First-principles data

* H interstitial in amorphous In-Zn-O (In:Zn = 1:2), mean across samples: HISS + transition-state theory with r2SCAN prefactors (remark: a learned potential made the glass; the activation energy is too high, to judge by measurements) log10 defect diffusivity (cm²/s), 100 °C, EF at conduction band minimum, trapping at q = -1 -17.9, log10 defect diffusivity (cm²/s), 200 °C, EF at conduction band minimum, trapping at q = -1 -14.3, log10 defect diffusivity (cm²/s), 300 °C, EF at conduction band minimum, trapping at q = -1 -11.9, log10 defect diffusivity (cm²/s), 400 °C, EF at conduction band minimum, trapping at q = -1 -10.3
* interstitial H in amorphous In-Ga-Zn-O with an In:Ga:Zn atomic ratio of 10:1:1, sample #7, 177 atoms: DD-PBE0 + transition-state theory with r2SCAN prefactors (remark: a learned potential made the glass; the activation energy is too high, to judge by measurements) defect diffusivity at 100 °C in charge state +1, as log10(D in cm²/s) -16.9, defect diffusivity at 200 °C in charge state +1, as log10(D in cm²/s) -13.5, defect diffusivity at 300 °C in charge state +1, as log10(D in cm²/s) -11.3, defect diffusivity at 400 °C in charge state +1, as log10(D in cm²/s) -9.7
* H interstitial in amorphous InGaZnO4 (cooling rate 3 K/ps), mean across samples: HSE06 (relaxed in HSE06) + transition-state theory with r2SCAN prefactors (remark: a learned potential made the glass; the activation energy is too high, to judge by measurements) log10 defect diffusivity (cm²/s), 100 °C, EF at conduction band minimum, trapping at q = -1 -17.4, log10 defect diffusivity (cm²/s), 200 °C, EF at conduction band minimum, trapping at q = -1 -14.0
* oxygen vacancy in 1:3:6 amorphous In-Ga-Zn oxide (In:Ga:Zn cation ratio), sample #3, 154 atoms: HISS + transition-state theory with r2SCAN prefactors (remark: a learned potential made the glass; not checked against measurements) log10 defect diffusivity (cm²/s), 100 °C, EF at conduction band minimum, trapping at q = 0 -32.5, log10 defect diffusivity (cm²/s), 200 °C, EF at conduction band minimum, trapping at q = 0 -25.5, log10 defect diffusivity (cm²/s), 300 °C, EF at conduction band minimum, trapping at q = 0 -20.9
* H interstitial in amorphous In-Hf-O (In:Hf = 5:1), mean across samples: HSE06 + transition-state theory with r2SCAN prefactors (remark: a learned potential made the glass; the activation energy is too high, to judge by measurements on In-Ga-Zn oxides) log10 defect diffusivity (cm²/s), 100 °C, EF at conduction band minimum, trapping at q = -1 -18.0, log10 defect diffusivity (cm²/s), 200 °C, EF at conduction band minimum, trapping at q = -1 -14.4, log10 defect diffusivity (cm²/s), 300 °C, EF at conduction band minimum, trapping at q = -1 -12.1, log10 defect diffusivity (cm²/s), 400 °C, EF at conduction band minimum, trapping at q = -1 -10.4
* oxygen vacancy in 1:4:1 amorphous In-Ga-Zn oxide (In:Ga:Zn cation ratio), sample #6, 174 atoms: DD-PBE0 + transition-state theory with r2SCAN prefactors (remark: a learned potential made the glass; not checked against measurements; corrected for the glass's own relaxation) log10 defect diffusivity (cm²/s), 100 °C, EF at conduction band minimum, trapping at q = 0 -44.6
* H interstitial in amorphous Ga-Zn-O (Ga:Zn = 1:5), sample #2, 150 atoms: r2SCAN + transition-state theory (remark: a learned potential made the glass; the activation energy is too high, to judge by measurements) defect diffusivity at 100 °C in charge state +1, as log10(D in cm²/s) -21.3, defect diffusivity at 200 °C in charge state +1, as log10(D in cm²/s) -17.0, defect diffusivity at 300 °C in charge state +1, as log10(D in cm²/s) -14.1, defect diffusivity at 400 °C in charge state +1, as log10(D in cm²/s) -12.1
* interstitial H in amorphous In-Si-Zn-O with an In:Si:Zn atomic ratio of 3:1:2, mean across samples: HSE06 (relaxed in HSE06) + transition-state theory with r2SCAN prefactors (remark: a learned potential made the glass; the activation energy is too high, to judge by measurements on In-Ga-Zn oxides) log10 defect diffusivity (cm²/s), 100 °C, EF at conduction band minimum, trapping at q = -1 -17.5, log10 defect diffusivity (cm²/s), 200 °C, EF at conduction band minimum, trapping at q = -1 -14.1, log10 defect diffusivity (cm²/s), 300 °C, EF at conduction band minimum, trapping at q = -1 -11.9, log10 defect diffusivity (cm²/s), 400 °C, EF at conduction band minimum, trapping at q = -1 -10.4